Computed values

Task: estimate the r2SCAN meta-GGA result for Ga1 La1 Ni3 in Imma, no. 74.
Answer: optical dielectric constant (real part, 633 nm) -9.0 and imaginary dielectric function ε_2(633 nm) 20